Simulation summary

crystal	case	method	remark	minimum Cl atomic spin population (Hirshfeld)	highest Hirshfeld atomic spin density on any Cl atom
gaseous Sn(CH2Ph)Cl3⁻	doublet, anion of: (benzyl)trichlorotin	ωB97X-D3(BJ)	-	0.07	0.18
gaseous TiHCl2⁻	triplet, anion of: dichlorohydridotitanium	ωB97X-D3(BJ)	-	0.02	0.04
gaseous Sn(CH2tBu)Cl3⁻	doublet, anion of: trichloro(neopentyl)tin	ωB97X-D3(BJ)	-	0.05	0.17
gaseous Ta(SiMe3)Cl4⁻	doublet, anion of: tetrachloro(trimethylsilyl)tantalum	ωB97X-D3(BJ)	-	0.00	0.08
gaseous WOCl4⁺	doublet, cation of: tetrachlorooxotungsten	ωB97X-D3(BJ)	-	0.00	0.50
gaseous V(CF3)Cl3	name: trichloro(trifluoromethyl)vanadium	ωB97X-D3(BJ)	-	-0.02	0.04
gaseous V(iPr)Cl3	name: trichloro(isopropyl)vanadium	ωB97X-D3(BJ)	-	0.01	0.03
gaseous IrOCl3⁻	doublet, anion of: trichlorooxoiridium	ωB97X-D3(BJ)	a ground state's spin is unsure	-0.01	0.04